Simulation summary

[PET-OMat-S (machine-learned potential)] Bi1 Br1 O4 Sb1 Y1 in I4/mmm, no. 139, +0.75% biaxial strain in the (001) plane (remark: without LO-TO splitting): top zone-centre optical mode = 533 cm⁻¹
[r2SCAN] Nb3 Sc1 in P2/m, no. 10, -3% uniaxial strain along [100]: D(E) averaged from about 0.2 eV below to about 0.2 eV above EF = 1.210 states/eV per atom
[PBEsol] C1 Ge1 O2 Sr6 in Imm2, no. 44: E_form = -1.11 eV atom⁻¹
[MACE-MPA-0 (machine-learned potential)] Nb1 O6 Ru1 Sr2 in P4/mmm, no. 123, +1% biaxial strain in the (001) plane: strain energy per atom = 2.258 meV per atom, average in-plane normal stress (+ tensile, − compressive) = 2.675 GPa